Computed values

formula	case	method	remark	result
bare Mo(110)	Cl atom (bonded to Si, and to Mo of the surface) of intact adsorbed SiMe3Cl, coverage 0.89 per nm²	r²SCAN on r²SCAN+rVV10 geometries	at best metastable, as a reacted form is lower	ground-state partial charge on Cl from Bader analysis -0.79 e; Bader atomic charge q(Cl) in the core-hole final state, hole charge counted -0.15 e; Bader electrons gained by the adsorbate upon core-hole creation (overestimates the charge transfer) 0.36
hydroxylated α-Al2O3(0001) surface with 15.3 bridging OH groups per nm²	Cl atom (bonded to Sn; accepting an H bond from O; one of 4 alike) of intact adsorbed SnCl4, adsorbed at a surface density of 0.73 × 10¹⁴ per cm²	r²SCAN on r²SCAN+rVV10 geometries	a bond of the surface opens	ground-state partial charge on Cl from Bader analysis -0.56 e; Bader atomic charge q(Cl) in the core-hole final state, hole charge counted 0.09 e; Bader electrons gained by the adsorbate upon core-hole creation (overestimates the charge transfer) 0.18; spread of initial-state Cl 2p3/2 binding-energy shifts over like sites (maximum minus minimum) 0.15 eV
bare Ru(0001)	Cl atom (in Cl2Si; bonded to Si) of reacted SiHCl3 (split into Cl2Si (on Ru), H (on Ru) and Cl (on Ru)), coverage 0.99 per nm²	r²SCAN on r²SCAN+rVV10 geometries	other products may be lower	ground-state partial charge on Cl from Bader analysis -0.74 e; Bader atomic charge q(Cl) in the core-hole final state, hole charge counted -0.07 e; Bader electrons gained by the adsorbate upon core-hole creation (overestimates the charge transfer) 0.83
OH-terminated m-HfO2(-111) (terminal OH: 2.3 nm⁻², bridging OH: 2.3 nm⁻²)	Cl atom (in Cl3MoO; bonded to Mo, and to Hf of the surface; Cl-Mo 2.56 Å, Cl-surface Hf 2.62 Å) of the adsorbed product of the step O-H* + MoOCl4 → O-MoOCl3* + HCl, adsorbed at a surface density of 0.76 × 10¹⁴ per cm²	r²SCAN on r²SCAN+rVV10 geometries	the product may have lower forms	ground-state partial charge on Cl from Bader analysis -0.62 e; Bader atomic charge q(Cl) in the core-hole final state, hole charge counted 0.04 e; Bader electrons gained by the adsorbate upon core-hole creation (overestimates the charge transfer) 0.29
α-cristobalite SiO2(101) with 4.9 single silanols per nm²	Cl atom (bonded to In; accepting an H bond from O; one of 3 alike) of intact adsorbed InCl3, coverage 0.61 per nm²	r²SCAN on r²SCAN+rVV10 geometries	-	ground-state partial charge on Cl from Bader analysis -0.58 e; Bader atomic charge q(Cl) in the core-hole final state, hole charge counted 0.11 e; Bader electrons gained by the adsorbate upon core-hole creation (overestimates the charge transfer) 0.09; spread of initial-state Cl 2p3/2 binding-energy shifts over like sites (maximum minus minimum) 0.35 eV
a-InGaZnO4 (6.9 OH/nm²)	Cl atom (bonded to B, and to Zn of the surface) of intact adsorbed BCl3, adsorbed at a surface density of 0.86 × 10¹⁴ per cm²	r²SCAN on r²SCAN+rVV10 geometries	one small patch, and a learned potential made the glass; the surface is metastable, as it has a lower form; a bond of the surface opens	ground-state partial charge on Cl from Bader analysis -0.66 e; Bader atomic charge q(Cl) in the core-hole final state, hole charge counted 0.01 e; Bader electrons gained by the adsorbate upon core-hole creation (overestimates the charge transfer) 0.23